DFT results

r2SCAN+rVV10 gives ZrLaF7 (P21/m, #11) an E_f of -4.28 eV per atom.